DFT results

Crystal & Symmetry & Case & Functional & Remark & Result \\
\hline
the aqueous cleavage of the Ge-Si bond of GeH2(SiH3)-SiH3 (a cluster model of SiGe) by water (helped by F⁻) & - & 3 further explicit waters, etchant at 1 mol/L, direct path with no adduct & r2SCAN-D4/SMD//B3LYP-D4 & this method missed its lab check; rough, as its top isn't a saddle; ωB97M-V's barriers for Ge and SiGe are far above those from measured etch rates & free energy of activation ΔG_act (25 °C, max. rise from reactants or any prior minimum) 176.0 kJ/mol; log10 of the Eyring rate constant per bond (s⁻¹) at 25 °C and 1 M etchant -18.0 \\
AlCl3(ads) on bare α-phase MoO3(010) & - & coverage 0.77 × 10¹⁴ cm⁻², molecular state & RPBE-D3//r2SCAN+rVV10 & not checked against measurements; counts from the monomer, though the vapour can be largely dimers & binding energy to the surface (negative if bound) -0.83 eV \\
C2H5(ads) → C2H4(ads) + H(ads) on Si-terminated RhSi(011) (MnP type, axes b < a < c) & - & - & optB88-vdW//rev-vdW-DF2 & not checked against measurements & surface reaction energy ΔE, each adsorbate in its own cell 0.55 eV \\
aqueous conversion of [Zn(C2H8N2)2(H2O)2]²⁺ (octahedral, singlet, ligand bound by 4 amine N) to [Zn(C2H8N2)2]²⁺ (tetrahedral, singlet, ligand bound by 4 amine N) & - & balanced by liquid water; ligand, in any protonation state: ethylenediamine & LC-ωPBE-D3(BJ)/SMD//B3LYP-D4 with no outer waters & not checked against measurements & standard free energy change ΔG° at 25 °C -21.1 kJ/mol \\
single gas-phase pair of neutral I and Pt atoms & - & pair potential normalized to the Coulomb repulsion of the bare nuclei, lowest electronic state obtained & scalar-relativistic r2SCAN & not checked against measurements & Coulomb screening function at an internuclear distance of 0.9 Å 0.00800; Coulomb screening function at an internuclear distance of 1 Å 0.00563; Coulomb screening function at an internuclear distance of 1.1 Å 0.00394 \\
one Sn atom on free-standing monolayer h-BN with a four-atom hole (one N and its three neighbours) whose 6 rim atoms each carry one H & - & - & rev-vdW-DF2 on r2SCAN+rVV10 geometries & the same calculation in r2SCAN+rVV10 missed its lab check & depth of the deepest binding site below the free-atom energy (positive if bound) 0.66 eV; penetration transition-state energy vs. free atom 1.03 eV; ΔE at the most stable site, relative to an adatom on the defect-free sheet -0.14 eV; energy relative to an adatom on the pristine sheet at the transition state for passing through 1.54 eV \\
first transition state in the aqueous cleavage of the Si-O bond of Si(NHSiH3)2(OH)-OSiH3 (a cluster model of silicon oxynitride) by OH⁻ & - & 3 further explicit waters, etchant at 1 mol/L, associative path; at this point: Si-O forms & ωB97M-V/SMD//B3LYP-D4 & - & Wiberg bond index of the Si–O bond to the leaving group 0.65; partial charge on the central Si from IAO population analysis 1.82 e; IAO-derived partial atomic charge on the O being displaced -1.01 e; Wiberg bond index (WBI) for the incipient Si–O bond 0.12 \\
clean (2 × 1) Si(001) surface & - & band of the symmetric Si-H stretch of SiH3 bonded to Sn (one mode per cell) at the reacting site after the step SiH4(g) → SiH3* + H* (at the two atoms of one dimer (bare Si and bare Sn)), cell covering 2.4 square nanometres & DFT-PBEsol & the product may have lower forms & harmonic frequency 2135 cm^-1 \\
a free-standing (112) film of 5 cation layers cut from tetragonal (P42/nmc) Hf0.5Zr0.5O2 & - & indexed on a 3.6 × 3.6 × 5.2 Å cell, Hf and Zr in alternate planes, bare & LDA on r2SCAN+rVV10 geometries & not checked against measurements & energy of the uncleaved crystal above the bulk monoclinic phase (space group P21/c) 84.7 meV per cation \\
bixbyite In2O3 & Ia-3 & H at an interstitial site & DFT (r2SCAN) & - & minimum H–O interatomic distance in charge state +1 1.00 angstrom \\
Si-alloyed polar Pca2₁ Hf0.5Zr0.5O2 with Si on 3.12% of cation sites & - & zero stress, single Zr16Hf15SiO64 SQS, lowest-energy unconstrained switching path found, 32 f.u. reversed & DFT (LDA) & not checked against measurements & energy barrier for polarization reversal 19.1 meV per formula unit \\
single F-for-O substitution in an amorphous oxide with cation composition In:Ga:Zn = 5:1:3 & - & O site originally coordinated by Zn (2.06 Å) and three In (2.09, 2.12, 2.46 Å), EF at the CBM, referenced to ½F2 and ½O2 & hybrid DFT (HSE06) & a learned potential made the glass; not checked against measurements; one site in one model & E_f (q = +1) -1.44 eV \\
subsurface interstitial B under the ferromagnetic Co(0001) surface & - & most stable subsurface site within 2.15 Å of the surface, 2.1 B per nm² & rev-vdW-DF2 & - & maximum host-atom displacement Δr_max 1.02 angstrom; host-lattice distortion energy E_dist 1.58 eV \\
single gas-phase pair of neutral Zr and Hg atoms & - & pair potential normalized to the Coulomb repulsion of the bare nuclei, lowest electronic state obtained & scalar-relativistic r2SCAN & not checked against measurements & Coulomb screening function at an internuclear distance of 0.35 Å 0.0817; Coulomb screening function at an internuclear distance of 0.4 Å 0.0643; Coulomb screening function at an internuclear distance of 0.45 Å 0.0506; Coulomb screening function at an internuclear distance of 0.5 Å 0.0400; Coulomb screening function at an internuclear distance of 0.6 Å 0.0262; Coulomb screening function at an internuclear distance of 0.7 Å 0.0179 \\
cleavage of adsorbed SiH3OCH(CH2N(CH3)2)(CH3) into surface-bound 1-dimethylamino-2-propoxide and SiH3 fragments on Ni/Si-terminated NiSi(111) & - & dmap: 1-dimethylamino-2-propoxide & harmonic transition-state theory on RPBE//rev-vdW-DF2 & the path may rise further; it probably has a faster way to split; only an estimate, as no saddle converged; the reactant is unbound in this method, so this means little & 200 °C forward rate constant, log10(k/s⁻¹) 2.6; 300 °C forward rate constant, log10(k/s⁻¹) 4.0; 400 °C forward rate constant, log10(k/s⁻¹) 5.1 \\
the gas-phase dissociation Mg(NEt2)(OH)⁻ → Mg(NEt2) + OH⁻ & - & - & ωB97M-V//ωB97X-D3(BJ) & not checked against measurements & ΔE of dissociation at 0 K 3.22 eV \\
Mo & Im-3m & Al-O pair (Al on Mo's site and interstitial O), 108-site supercell, 3.34 Å apart, sharing 2 host neighbours, O beside 4 Mo & DFT (r2SCAN) & - & change in relaxation volume upon pair formation 0.3 Å^3; maximum displacement d_max of the host atoms 0.35 angstrom; Bader charge on Al 1.03 e; minimum Al-Mo distance 2.72 angstrom; Al off-site displacement 0.05 angstrom; Bader charge on O -1.26 e \\
In_Al near the a-Al2O3/a-InGaZn4O7 interface & - & 2.1 Å into the amorphous Al2O3 from interface 1, at a site bonded to 4 O, Fermi level at the VBM of amorphous InGaZn4O7, against tetragonal In and fcc Al & HISS & one site in one model; a hybrid's energy for a metal is a doubtful reference; not checked against measurements & E_f (q = 0) 4.43 eV \\
the gas-phase dissociation GeCl3(Me-amd)⁺ → GeCl2(Me-amd) + Cl⁺ & - & Me-amd: N,N'-dimethylacetamidinato & ωB97M-V//ωB97X-D3(BJ) & not checked against measurements & ΔE of dissociation at 0 K 8.42 eV \\
β-Si3N4 & - & Ti substituting for Si, total magnetization (μB): 0 for q = 0, 1 for q = -1 & DFT (r2SCAN) & such barriers missed their lab check, and real ones can be far lower & electron capture barrier Eb (classical, CCD, initial charge state q = 0) 0.51 eV; Marcus electron-capture barrier, q = 0 0.40 eV; classical hole capture barrier at charge -1 from the configuration coordinate diagram 2.26 eV; Marcus barrier height for hole trapping at the defect with charge -1 2.14 eV \\
amorphous form of InGaZnO4 & - & O atom (bonded to 2 In, 1 Ga and 1 Zn; 3.31 Å from the defect) at an O vacancy holding two H (charge 0; as two H on metals; the missing O was bonded to 3 In and 1 Ga; nearest metals Ga at 1.7 Å, In at 2.1 Å, In at 2.3 Å, In at 2.6 Å and Zn at 3.4 Å) & LAK on r2SCAN geometries & such values missed their lab check; a learned potential made the glass & electric quadrupole coupling constant C_Q of the O-17 nucleus 2.14 MHz \\
InSb & F-43m & (111) CTB, rotational twin, under 2% in-plane biaxial compression & DFT (r2SCAN) & - & expansion normal to the fault plane 0.002 angstrom; fault-induced potential step ΔV (electron potential energy), crossing towards the cation face -0.005 eV \\
isolated TiO2(101) slab of 4 cation layers cleaved from bulk anatase (I41/amd) & - & 2×1 cell, with 2 × (O replaced by 2 F) on each face per 39 Å² cell & one-shot HSE06 on r2SCAN+rVV10 orbitals and geometries & not checked against measurements; these methods wrongly put other TiO2 phases below rutile & energy relative to the bulk rutile (P42/mnm) phase and free HF and H2O at 0 K -252.4 meV per cation; relative energy of the corresponding bulk phase (bulk rutile, P42/mnm, taken as zero) -90.5 meV per cation \\
EtSH adsorbed on bare hexagonal La2O3(0001) & - & coverage 0.83 × 10¹⁴ cm⁻², molecular state & RPBE-D3//r2SCAN+rVV10 & not checked against measurements; at best metastable, as a reacted form is lower in r2SCAN+rVV10 & binding energy to the surface (negative if bound) -0.53 eV \\